Simulation summary

Crystal & System & Method & Remark & Result \\
\hline
interstitial O near the SiO$_2$/4H-SiC interfaces on both polar faces & 0.7 Å into the amorphous SiO2 from interface 1, the Si face, (0001), of 4H-SiC against SiO2, bonded to 1 C + 1 Si at charge +2, bonded to 1 Si at charge -2 & HSE06 & one site in one model; one charge is only metastable; this method missed its lab check; includes rebonding & vertical transition level for charge -2 to -1 above the VBM of 4H-SiC 1.65 eV; relaxation energy after the vertical transition from charge -2 to -1 1.63 eV; mass-weighted structural difference between the equilibrium geometries in charge states -1 and -2 3.3 amu^½ Å \\
C at an interstitial site near the interface between (0001)-oriented 4H-SiC and its Al$_2$O$_3$ overlayer & interface 1 between 4H-SiC (Si face, (0001)) and amorphous Al$_2$O$_3$, 1.1 Å into the Al$_2$O$_3$, bonded to 1 Al + 2 O at charge +2, to 3 Al + 1 O at charge -2 & HSE06 & one site in one model; includes a wider rearrangement of the stack; this method missed its lab check; includes rebonding & vertical transition level for charge +1 to +2 above the VBM of 4H-SiC -0.20 eV; relaxation energy after the vertical transition from charge +1 to +2 1.55 eV; mass-weighted structural difference between the equilibrium geometries in charge states +2 and +1 9.7 amu^½ Å \\